C2GaSTa4 [P-6m2, #187] by r2SCAN meta-GGA → product of resistivity and electron mean free path along the least favourable axis 58.6 ×10⁻¹⁶ Ω m²
Ni6PdPt3 [P21/m, #11] by r2SCAN meta-GGA → product of resistivity and electron mean free path along the least favourable axis 14.1 ×10⁻¹⁶ Ω m², degree of transport spin polarisation 76 %
Mg4Pd5Sc [P4/mmm, #123] by r2SCAN meta-GGA → product of resistivity and electron mean free path along the least favourable axis 12.3 ×10⁻¹⁶ Ω m²
Au3Cu4Ga2 [C2/m, #12] by r2SCAN meta-GGA → product of resistivity and electron mean free path along the least favourable axis 11.8 ×10⁻¹⁶ Ω m²
Y3ZnGa12 [P4/mmm] by r2SCAN meta-GGA → product of resistivity and electron mean free path along the least favourable axis 23.6 ×10⁻¹⁶ Ω m²
Ni5CuGa4 [P4/mmm] by r2SCAN meta-GGA → product of resistivity and electron mean free path along the least favourable axis 13.8 ×10⁻¹⁶ Ω m²
Fe8Mo3Nb [P3m1, #156] by r2SCAN meta-GGA → product of resistivity and electron mean free path along the least favourable axis 18.4 ×10⁻¹⁶ Ω m², degree of transport spin polarisation -8 %
NbPd12Y3 [P4/mmm, #123] by r2SCAN meta-GGA → product of resistivity and electron mean free path along the least favourable axis 38.6 ×10⁻¹⁶ Ω m²
Co3SnZr2 [P63/mmc, #194] by r2SCAN meta-GGA → product of resistivity and electron mean free path along the least favourable axis 45.9 ×10⁻¹⁶ Ω m²
Ca2Cu2Y [P4/mbm, #127] by r2SCAN meta-GGA → product of resistivity and electron mean free path along the least favourable axis 31.4 ×10⁻¹⁶ Ω m²
V4GaAsN2 [P-6m2] by r2SCAN meta-GGA → product of resistivity and electron mean free path along the least favourable axis 29.3 ×10⁻¹⁶ Ω m², degree of transport spin polarisation -10 %
Ni2Sc2Zn3 [C2/m, #12] by r2SCAN meta-GGA → product of resistivity and electron mean free path along the least favourable axis 19.6 ×10⁻¹⁶ Ω m²